First-principles data

Formula  Space group  System  Theory  Remark  Result
magnesium cadmium zinc selenide (Mg₂CdZn₂Se₅)  I4̄m2, No. 119  -  DFT-PBEsol  -  electron effective mass 0.12 mₑ
Te₂SeSO₈  Cm, No. 8  +1% biaxial strain in the (010) plane  DFT-PBEsol  -  E_strain 0.509 meV atom⁻¹; direction-averaged in-plane stress σip (positive for tension) 0.520 GPa
rubidium scandium oxide (RbScO₂)  P6₃/mmc, No. 194  -2% uniaxial strain along [1-100]  DFT-r2SCAN  without LO-TO splitting  ω_max(Γ) 610 cm^-1
chalcopyrite CuBSe2  I-42d  -3% uniaxial strain along [001]  DFT-r2SCAN  without LO-TO splitting  ω_max(Γ) 591 cm^-1